Simulation summary

crystal  space group  observed  functional  formation energy [eV/atom]
rhombohedral HgBHS  R3m, rhombohedral  -  r2SCAN+rVV10  -0.24
orthorhombic TaCrB  Pnma, orthorhombic  -  r²SCAN  -0.54
monoclinic Zr₃NiPd₃As₄  Pm, monoclinic  -  r²SCAN  -0.91
rhombohedral Ra₂BiTaO₆  R3̄, rhombohedral  -  r²SCAN  -2.71
rhombohedral Ti₅V₈  R3̄m, rhombohedral  -  r²SCAN  0.12
monoclinic Pt₅Bi₈I₃  C2/m, monoclinic  -  r2SCAN+rVV10  -0.30
tetragonal Mg₃As₂  P4₂/nmc, tetragonal  Mg3As2 (phase not stated): formation enthalpy -88.8 kcal/mol (298 K)  r²SCAN  -0.78
tetragonal Sc₅Al₂Bi  I4/mcm, tetragonal  -  r²SCAN  -0.48
tetragonal Sc₃MgZn₂  P4/mmm, tetragonal  -  r²SCAN  -0.28
La3RuAl  P-1  -  r²SCAN  -0.31
monoclinic Sc₅ZrP₆  C2/m, monoclinic  -  r²SCAN  -1.69
monoclinic YPaSe₄  C2/m, monoclinic  -  r2SCAN+rVV10  -1.77
tetragonal Rb₃InBr₄  I4/mmm, tetragonal  -  r2SCAN+rVV10  -1.65
tetragonal Ag₂GeP₂  I4̄2d, tetragonal  -  r²SCAN  -0.01
Pd2AuGe4  R-3m  -  r²SCAN  -0.13
monoclinic Tb₅Br₈  C2/m, monoclinic  -  r2SCAN+rVV10  -1.75